| compound | symmetry | system | method | remark | surface energy [J/m²] |
|---|---|---|---|---|---|
| barium cadmium selenide (BaCdSe2) | Pnma, No. 62 | (1 0 1) surface | r2SCAN+rVV10 | - | 0.59 |
| NaC10NF14 | P-1 | (01-1) surface | DFT-r2SCAN | - | 0.03 |
| Si2ON2 | Cmc21 | (110) surface | DFT-r2SCAN | - | 2.03 |
| zinc indium tin arsenide (ZnIn2SnAs4) | I-42m, No. 121 | (2 1 1) surface | DFT-r2SCAN | - | 0.68 |
| Ti6CSe2(3 1 0) surface | C2/m, No. 12 | - | DFT-r2SCAN | - | 1.41 |
| In3AlN4 | Cm | (111) surface | DFT-r2SCAN | may be polar | 1.68 |
| ordered In0.75Ga0.25Bi(4 1 1) surface | P-43m, No. 215 | - | r2SCAN+rVV10 | perhaps lowered by a distortion | 0.50 |
| Sr2AuBi | Fm-3m | (321) surface | r2SCAN+rVV10 | - | 0.71 |
| sodium aluminum arsenide (Na3AlAs2) | Ibam, No. 72 | (1 2 1) surface | r2SCAN+rVV10 | - | 0.48 |
| alpha-V2Mg2O7(1 0 -1) surface | - | - | r2SCAN+rVV10 | - | 0.86 |
| AgMg2InS4 | Pmn21 | (100) surface | DFT-r2SCAN | - | 0.55 |
| CuBe2GaSe4 | I-42m | (110) surface | r2SCAN+rVV10 | - | 0.63 |
| indium telluride (In2Te) | P-3m1, No. 164 | (01-12) surface | DFT-r2SCAN | - | 0.28 |
| strontium zinc oxide (SrZnO2) | Pnma, No. 62 | (1 0 1) surface | DFT-r2SCAN | - | 0.92 |
| strontium iron aluminum oxide (Sr2FeAl3O8) | P2_1, No. 4 | (0 0 1) surface | r2SCAN+U | - | 1.22 |
| CrN2 | P63/mmc | (10-10) surface, no spin | DFT-r2SCAN | - | 3.10 |
| intermetallic SrAg2Bi2(1 1 1) surface | P4/nmm, No. 129 | - | DFT-r2SCAN | - | 0.50 |
| magnesium cadmium zinc telluride (MgCdZn2Te4) | I-4, No. 82 | (1 0 2) surface | DFT-r2SCAN | - | 0.32 |
| copper telluride (Cu2Te3) | Pmma, No. 51 | (0 1 0) surface | DFT-r2SCAN | - | 0.21 |
| Ca3SnF2 | Cmcm | (110) surface | DFT-r2SCAN | - | 0.65 |
| niobium oxide (Nb2O5) | C2, No. 5 | (0 0 1) surface | DFT-r2SCAN | - | 0.42 |
| intermetallic CaNi2Zn3(20-21) surface | P6/mmm, No. 191 | NM calculation | DFT-r2SCAN | - | 1.38 |
| Zr3P | P42/n | (111) surface | DFT-r2SCAN | - | 1.87 |
| zirconium telluride (Zr2Te3) | P-31c, No. 163 | (0001) surface | DFT-r2SCAN | - | 0.58 |